DFT results

With r²SCAN, we obtain for the complex formed by a C substitutional on O and an Y substitutional on Zr (C_O–Y_Zr) in baddeleyite (ZrO2) (net charge +2, oxygen site of coordination number 3, defect symmetry C1) an average C–O bond length over 2 bonds to the defect C of 1.390 Å and a total spin magnetic moment of 1 Bohr magnetons.
Calculations on the complex formed by a C substitutional on O and a Zn substitutional on Al (C_O–Zn_Al) in corundum (Al2O3) (charge state +1, C1 symmetry) with r²SCAN yield an average C–O bond length over 2 bonds to the defect C of 1.560 Å and a total spin magnetic moment of 0 Bohr magnetons.